Simulation summary

[r2SCAN] Al3Ni2 (P-3m1), Mn_Ni center: partial charge on manganese from Bader analysis = -1.42 e, atomic magnetic moment of manganese = 3.12 Bohr magnetons, relaxation volume = 6.4 Å³, minimum Mn-Al distance = 2.45 Å, minimum Mn-Ni distance = 2.65 Å